First-principles data

RPBE ΔSCF on r2SCAN+rVV10 geometries run on Ru(0001), with a quarter layer of O in hcp hollows (2×2), surface O atom (bonded to 2 Ru, and to Si of the adsorbate; 0.6 Å above the adsorbate-free surface's top heavy atom) beside reacted SiCl4 (split into Cl2Si (on O and Ru) and 2 × Cl (on Ru)), coverage 0.99 per nm² (remark: its lab check passed, but had no case like this; other products may be lower) finished: core-level O 1s binding energy (from the Fermi level, calibrated to one measured line) = 529.94 eV
RPBE run on interstitial F atom at the Ru(0001)/CoSi2(111) coincidence interface with Si termination on the CoSi2 side, A = 0.86 nm² per solute, coincidence lattice of 7:13 surface meshes, azimuthal rotation 5.2°, Ru strained by 2% and 2% (remark: the same calculation in r2SCAN missed its lab check; an idealized interface, with no sites tried inside the Ru; the conductor would break within itself first) finished: Rice-Wang change in the work of separation per solute atom (negative if embrittling) (solute on the CoSi2 fracture surface) = -3.16 eV
r2SCAN+rVV10 run on amorphous Al2O3 with 7.2 OH per nm², etch step *Al + *OH + HF(g) + H2O(g) → *Al-F + H2O(g) + H2O(g) (HF turning OH into H2O, with H2O as the proton's relay), 1.11 nm² cell (remark: one patch of a glass that a learned potential made; the surface is metastable, as it has a lower form) finished: length of the new Al-F bond in the product = 1.68 Å
BEEF-vdW on rev-vdW-DF2 geometries run on bare Cu2O(111), ordered monolayer of the carboxylic acid C3H6O2 (R-COOH → RCOO* + H*, R = ethyl, H* on a surface anion), 3.23 molecules per nm², 1 per cell (remark: not checked against measurements; a non-stoichiometric surface may be more stable; protons moved, so the layer isn't quite the equation's product; includes a rearrangement of the surface) finished: reaction energy per molecule (from the uncoated surface and the gas, negative if favourable) = -1.41 eV